Compound & Space group & Case & Method & Result \\
\hline
GdCu$_{2}$ & Imma & under biaxial strain of +3% in the (001) plane, other dimensions fixed & hybrid DFT (HSE06) & computed bandgap energy 0.00 eV \\
BaPb$_{2}$Te$_{3}$ & P-3m1 & - & rMS-RPBEl & harmonic mean of the directional hole effective masses 0.340 mₑ \\
Hf$_{2}$InGe & P4/mmm & - & MS1 & volume per atom 19.5 Å3/atom \\
In$_{4}$NP$_{2}$Sb & P3m1 & P3m1 ordering, 20% unlike pairs & DFT (r2SCAN) & D(E) averaged from about 0.4 eV below to about 0.4 eV above E$_{F}$ 0.115 states/eV per atom; relative energy taking the P3m1 atomic ordering with 40% unlike-species pairs as zero -0.313 meV atom⁻¹ \\